Calculated properties

## gas-phase reaction FeCp2 + NH3 → FeCp(NH2) + CpH
PBE0-D3(BJ) results
remark: not checked against measurements; the products need a change of spin; the barrier from the reactants' complex may be much higher
ΔH^‡ at 298 K for one step, referenced to isolated reactants: 210.6 kJ/mol
entropy of activation at 298 K and 1 bar (elementary step, from separated reactants): -114 J/(mol K)

## the gas-phase reaction SiH3N(C(CH3)(NCH(CH3)2))(CH(CH3)2) → CH3CH(CH3)NC(CH3)NC(CH3)CH3 + SiH4
rev-vdW-DF2//PBE0-D3(BJ) results
remark: the same calculation in ωB97M-V missed its lab check on main-group barriers
ΔH‡(298 K), single step: 194.5 kJ/mol

## reaction of Co(CH₂CHCH₂)(CO)₃ with HCl to form CoCl(CO)₃ and CH₃CHCH₂ in the gas phase
r²SCAN-D4//ωB97X-D3(BJ) results
remark: the same calculation in ωB97M-V missed its lab check on activation energies; part of the path wasn't followed, so the barrier may be higher
activation enthalpy at 298 K relative to the separated reactants on the singlet surface: 54.8 kJ/mol

## the gas-phase reaction Ti(tBu)Cl3 → TiHCl3 + Me2C=CH2
PBE0-D3(BJ) results
remark: not checked against measurements; the saddle lies below the separated products
one-step activation enthalpy at 298 K: 136.8 kJ/mol
ΔS^‡ for one step at 298 K, 1 bar: -4 J/(mol K)